First-principles data

| compound | space group | method | result |
|---|---|---|---|
| hexagonal HfV6P4 | P-6m2 | r²SCAN | closest V–P contact distance 2.33 Å; closest Hf–P contact distance 2.79 Å |
| A15 Ti3Sb | - | r²SCAN | free-carrier plasma frequency 2.90 eV; v_F,rms 3.18 ×10⁵ m/s; ρ_0λ product 19.6 ×10⁻¹⁶ Ω m²; spin polarisation of the current 15 % |